Computed values

1. gas-phase ion-pair formation e⁻ + Mo(NtBu)(NMe2)2 → Mo(NtBu)(NMe2)⁻ + NMe2⁺ (rearranged) + e⁻: B2GP-PLYP-D3(BJ)//ωB97X-D3(BJ) (remark: not checked against measurements; a ground state's spin is unsure; spin-contaminated) thermochemical threshold energy at 0 K 8.42 eV
2. the second intermediate in the aqueous cleavage of the Si-O bond of SiF3-OHf(OH)3 (a cluster model of a silicate of Hf) by water (helped by H3PO4), 3 further explicit waters, etchant at 1 mol/L, associative path; at this point: adduct: B3LYP-D4/C-PCM Si-O distance (bond to the leaving group) 1.695 Å
3. Ru (No. 194), substitutional-interstitial W-O pair (W on the Ru site), 96-site supercell, pair separation 2.81 Å, 3 common host neighbors, O coordinated by 4 Ru: r²SCAN shortest O-Ru distance 1.88 Å
4. monoclinic HfO2 (P21/c), F on O's site next to La on Hf's site, charge +1, spin 1/2, on the O site with 3 Hf at a mean 2.08 Å, about C1 symmetry, nucleus: Hf with 7 O at 2.03 to 2.23 Å, 3.11 Å from the atom with the most spin: HSE net spin on the atom (in its Voronoi cell) -0.004 electrons, net d spin on the atom (in its PAW sphere) -0.004 electrons
5. wurtzite AlN (P63mc), Li on Al's site next to Li on Al's site, in its lowest form at each charge: HSE (remark: the pair may not be bound; not checked against measurements) change in formation energy at a hydrostatic volume change of -1.5% (charge -2, Fermi level at the valence band top) 144 meV, change in formation energy at a hydrostatic volume change of +1.5% (charge -2, Fermi level at the valence band top) -160 meV, change in formation energy at -2% biaxial strain in the (001) plane (charge -2, Fermi level at the valence band top) 674 meV, change in formation energy at +2% biaxial strain in the (001) plane (charge -2, Fermi level at the valence band top) -856 meV, change in formation energy at -1% strain under uniaxial stress along [100] in the most favourable orientation (charge -2, Fermi level at the valence band top) 124 meV, change in formation energy at +1% strain under uniaxial stress along [100] in the most favourable orientation (charge -2, Fermi level at the valence band top) -169 meV
6. α-cristobalite SiO2(101) with 4.9 NH2 per 100 Å², etch step (*O)3SiF + HF(g) → (*O)2SiF2 + *OH (HF breaking the Si-O back bond), 1.63 nm² surface cell: HSE06-D3(BJ)//r2SCAN+rVV10 with a CCSD(T) cluster correction (remark: r2SCAN+rVV10 missed its lab check on barriers; the surface is metastable, as it has a lower form) activation barrier (from the adsorbed state) 1.65 eV, transition-state energy (relative to the separated reactants) 1.04 eV, reverse barrier 0.81 eV
7. SiFI3* scission to SiI3* + F* on Si-terminated ZrSi2 (021) (axis convention c < a < b): RPBE//rev-vdW-DF2 (remark: the path may rise further; only an estimate, as no saddle converged; further bonds break past the saddle) energy of the transition state relative to the gas-phase reactant 0.25 eV
8. β-Ga2O3 (C2/m), Li on Ga's site next to N on O's site, charge +1, at a 3-fold site of O and a 4-fold site of Ga, C1 symmetry, local vibrational mode: the only one, mainly a stretch of O-N: RPBE at r2SCAN's lattice (remark: its lab check passed, but had no case like this) harmonic wavenumber 1282 cm-1